Formula, Space group, Case, Functional, Result
CsMn₂P₂, I4/mmm, "+1.6% biaxial strain in the (001) plane, other dimensions held", DFT (PBEsol), average nearest-neighbour interatomic distance 2.531 Å; d_min(Mn–first shell) 2.258 Å; longest center-to-vertex distance in the Mn coordination polyhedron 2.258 Å
AuLiTe, Fddd, -, HSE06@PBE, calculated minimum vertical band gap 2.371 eV